Simulation summary

[r2SCAN+D3(BJ)] ZrTa2 in P63/mmc, Hf substituting for Ta (6-fold site), 1 in 24 (remark: doubtful: it includes the strain energy of another functional's geometry): substitution energy = 0.6 eV
[PBEsol] Ca2CoIn8 in P4/mmm, tetragonal, neutral vacant indium site (site 1 of 3), relative to the pure elements, supercell of 33 atoms (remark: doubtful): formation energy = 0.9 eV
[r²SCAN] AgAl(0001) slab in P6_3/m, hexagonal, film thickness 9.4 Å (remark: doubtful: the k-mesh, or the interpolation on it, may be too coarse): mean distance to the nearest neighbour = 2.650 Å, shortest distance between two atoms = 2.645 Å
[HSE06] AlSiO3 in P-31m: computed band gap = 6.8 eV
[r2SCAN+D3(BJ)-ATM+SOC] Mg2Zn3S4Se in Cm, (010) surface, 3.9 Å film (remark: doubtful: it includes the strain energy of another functional's geometry): surface energy = 0.6 J/m2
[LDA] UPtAl(10-10) slab in P-62m, hexagonal, film thickness 11.9 Å: net magnetic moment = 0.7 μB/atom
[r²SCAN] Y8BiTe4Se3 in R-3m, rhombohedral, sulfur incorporated on the selenium sublattice, substituted fraction x = 1/6: density of states within about 0.4 eV of the Fermi level = 0.415 states/eV per atom
[SevenNet-l3i5 (machine-learned potential)] InAl2As2Sb(100) slab in I-4m2, tetragonal, film thickness 10.6 Å: surface energy = 0.5 J/m2